Simulation summary

When La₂MgTe₄ (I4̄2d) is calculated with r2SCAN+rVV10, the gap slope with pressure is -32.2 meV/GPa, the calculated gap slope with log volume is 1.37 eV, the calculated least direct gap slope with log volume is 1.37 eV and the hydrostatic bulk modulus is 42.5 GPa.
We ran DFT-r2SCAN on beta-hafnium oxide phosphate and found that its gap slope with pressure is 25.6 meV/GPa, its calculated gap slope with log volume is -4.26 eV, its calculated least direct gap slope with log volume is -4.55 eV and its hydrostatic bulk modulus is 167 GPa.